First-principles data

| Compound | Space group | Case | Theory | Remark | Isotropic ¹¹⁹Sn hyperfine coupling constant A_iso [MHz] | Anisotropic part (A∥ − a)/2 of the ¹¹⁹Sn hyperfine interaction [MHz] |
|---|---|---|---|---|---|---|
| rutile SnO2 | P42/mnm | Hg on Sn's site, charge -1, spin 1/2, about C2h symmetry, nucleus: Sn with 6 O at 2.03 to 2.08 Å, 3.74 Å from the atom with the most spin, mean of 4 alike | DD-PBE0 on HSE06 geometries | rough, as it's sensitive to the k-mesh; the isotropic part lacks core polarization | 38.0 | -4.43 |